Computed values

Crystal; System; Functional; Remark; Result
diffusion of the Si vacancy along the coincidence interface of B20 CoSi(001) with Ta-terminated WC-type TaN(0001); matched at 8:21 surface cells, rotated by 0°, TaN strained by -0.5% and -1.5%; RPBE; "the same calculation in r2SCAN missed its lab check; an idealized interface; not relaxed in its magnetic state; the interface was relaxed in a higher electronic state"; "migration activation energy Ea,m parallel to [100] 1.92 eV; migration activation energy Ea,m parallel to [010] 1.92 eV; migration barrier along the easiest direction, referenced to bulk 1.00 eV; migration barrier in the easiest direction minus the bulk's, plus the segregation energy -0.42 eV"
a 6-layer stack of MoS2 in AbA CaC BcB CaC AbA BcB stacking; sites lettered from the bottom, anions in capitals; HSE06 on r2SCAN+rVV10 geometries; not checked against measurements; "share of the VBM partial charge density in layer 6 from the bottom 11 %; energy of the conduction band bottom at K with the top-side vacuum level set to zero -4.372 eV; CBM weight on layer 1 from the bottom 0.00 %; CBM weight on layer 2 from the bottom 0.00 %; CBM weight on layer 3 from the bottom 100 %; CBM weight on layer 4 from the bottom 0.00 %"
the reaction H2* + O* → OH* + H* on Ru(10-15) precovered with 8.9 O per nm²; 1.35 nm² cell; harmonic transition-state theory on RPBE//rev-vdW-DF2; "the layer rearranges into a higher form than its reference, and a lower one may exist; the search may have missed a lower arrangement of the layer"; "log₁₀(k1/s⁻¹), forward step, per site with θ = 1 for each adsorbed reactant, T = 200 °C 6.7; log₁₀(k1/s⁻¹), forward step, per site with θ = 1 for each adsorbed reactant, T = 300 °C 7.6; log₁₀(k1/s⁻¹), forward step, per site with θ = 1 for each adsorbed reactant, T = 400 °C 8.3"
glassy GeS₂; reaction Ge-S + HCl → Ge-Cl + H-S of one molecule with one Ge-S bond, a single typical 2.21 Å bond between the attacked Ge (bound to 4 S) and the leaving S (bound to 2 Ge, bond angle 98°); r2SCAN on r2SCAN+rVV10 geometries; "the same calculation in r2SCAN+rVV10 missed its lab check on reaction energies; a learned potential made the glass; other bonds change too"; ΔE_rxn (vs. free molecule + empty glass, negative = favourable) 0.33 eV